Computed values

gas-phase dissociative electron attachment e⁻ + SiH3(NMe2) → SiH3 + NMe2⁻ / r²SCAN-D4//ωB97X-D3(BJ) (remark: not checked against measurements) / thermochemical threshold Eth(0 K): 3.04 eV
amorphous In-Ga-Zn oxide (In:Ga:Zn = 4:1:1), O atom (bonded to 2 In and 1 Ga; 1.66 Å from the defect) at interstitial H (charge +1; as a hydroxyl; nearest metals In at 2.7 Å, In at 2.8 Å, In at 2.9 Å, In at 3.0 Å and In at 3.1 Å) / HSE06 on r²SCAN geometries (remark: such values missed their lab check; a learned potential made the glass; includes a lasting rearrangement of the glass) / oxygen-17 quadrupolar coupling C_Q: 2.97 MHz
aniline adsorbed on Ru(0001), with a full layer of H in fcc hollows, intact molecule, surface coverage 0.99 nm^-2 / r²SCAN+rVV10 / closest-contact distance between adsorbate C and surface Ru atoms not bonded to each other: 3.58 Å / largest change in C–N bond distance upon adsorption: -0.016 Å
diamond cubic elemental silicon [#227], nearest-neighbor Ge_Si–Crᵢ pair, q = +1, S = 5/2, approximately C_2v symmetry / HSE06 hybrid DFT / summed spin population Σρ(Cr): 3.98 electrons / summed spin population Σρ(Ge): 0.05 electrons / summed spin population Σρ(Si): 0.97 electrons
β-trisilicon tetranitride [#176], nearest-neighbor P_Si–P_Si pair, charge +1, spin 1/2, about C1 symmetry, nucleus: N with 2 P at 1.58 to 2.08 Å and 1 Si at 1.73 Å, 2.08 Å from the atom with the most spin / DD-PBE0 on HSE06 geometries (remark: this charge is never the stable one) / ¹⁴N Fermi contact hyperfine constant: 131 MHz / nitrogen-14 anisotropic hyperfine parameter (A∥ − a)/2: 8.44 MHz / ¹⁴N quadrupole coupling constant e²qQ/h: -2.78 MHz / Voronoi spin population of the atom: 0.212 electrons
3C-SiC [F-43m], Ge on C's site, neutral / r2SCAN meta-GGA / distance of the germanium atom from its nominal lattice position: 0.00 Å
zincite (zinc monoxide), nearest-neighbor In_Zn–V_Zn pair, charge +1, spin 1, about Cs symmetry, nucleus: O with 4 Zn at 1.96 to 1.98 Å, 3.02 Å from the atom with the most spin, mean of 2 alike / DD-PBE0 on HSE06 geometries / ¹⁷O Fermi contact term: -1.77 MHz / electron–nuclear dipolar coupling constant T for ¹⁷O (A∥ = A_iso + 2T): -2.89 MHz / ¹⁷O CQ: -0.59 MHz / Voronoi spin population of the atom: 0.031 electrons
initially bare Si0.5Ge0.5(100), with buckled dimers (p(2×2)), after adsorbing 9.8 Br per nm², reaction Br(g) → Br(surface), 1.23 nm² surface cell / HSE06//r²SCAN+rVV10 (remark: r2SCAN+rVV10 missed its lab check on metals; a rebuilt layer, which a real surface needn't reach; one random arrangement of the alloy) / cumulative average reaction energy up to this coverage, starting from zero: -2.63 eV
gas-phase reaction AsEt3 + NH3 → AsEt2(NH2) + C2H6 / PBE0-D3(BJ) (remark: not checked against measurements) / enthalpy of reaction at 298 K: -3.8 kJ/mol / ΔS of reaction at T = 298 K and p = 1 bar: 12 J/(mol K)
a-GaZnO (Ga:Zn = 1:2), Ga atom (bonded to 4 O at 1.80 to 1.87 Å) (the 3rd highest in coupling of 3 such), melt-quench model no. 2, without defects / HSE06 on r²SCAN geometries (remark: such values missed their lab check; a learned potential made the glass) / ⁷¹Ga quadrupolar coupling constant C_Q: -18.4 MHz
hydroxylated MgO(111), with 13.1 bridging OH per nm², O atom (in ClMoO2; bonded to Mo; accepting an H bond from O; one of 2 alike) of the adsorbed product of the step O-H* + MoO2Cl2 → O-MoO2Cl* + HCl, coverage 1.09 per nm² / r²SCAN on r²SCAN+rVV10 geometries (remark: the product may have lower forms; less sure, as electrons probably drifted into a level that the hole pulls down) / Bader charge of O with the core hole (hole charge included): -0.55 e / increase in the adsorbate's Bader electron population with the core hole (an overestimate of the charge transfer): 0.35
α-Al2O3 [R-3c], C on O's site, charge -1, spin 1/2, about C2 symmetry, nucleus: C with 4 Al at 1.88 to 1.97 Å, part of the defect and with the most spin / HSE06 hybrid DFT / ¹³C hyperfine A-tensor eigenvalue closest to zero: -36.1 MHz / intermediate-magnitude principal value of the ¹³C hyperfine tensor: -36.4 MHz / largest-magnitude principal component of the carbon-13 HFC tensor: 158 MHz / core contribution to A_iso(¹³C): -71.3 MHz